Calculated properties

B2GP-PLYP-D3(BJ)//ωB97X-D3(BJ) run on gas-phase ion-pair dissociation e⁻ + TiH₂Cl₂ → TiH₂Cl⁺ (rearranged) + Cl⁻ + e⁻ (remark: not checked against measurements) finished: thermochemical threshold energy at 0 K = 8.29 eV
ωB97M-V//ωB97X-D3(BJ) run on gas-phase reaction e + HfH₃(SH) → HfH₂(SH) + H⁺ + 2e (remark: not checked against measurements) finished: thermochemical threshold energy at 0 K = 16.83 eV